DFT results

Task: estimate the mBEEF result for a (110)-oriented surface of potassium hexabromoosmate(IV) (K2OsBr6) in No. 12 (d_slab = 5.9 Å).
Answer: electron affinity (EA) 5.4 eV

Q: What does r2SCAN give for the (010) surface of MgCd3SSe3 in Cm (4.2 Å film)?
A: The electron affinity (EA) is 3.5 eV.

Task: estimate the LDA result for a (10-11)-oriented surface of CaZn2P2 in No. 164 (d_slab = 6.1 Å).
Answer: electron affinity (EA) 4.2 eV

Task: estimate the PBEsol result for a (010)-oriented surface of SrAu2SnSe4 in No. 23 (d_slab = 7.9 Å).
Answer: electron affinity (EA) 4.3 eV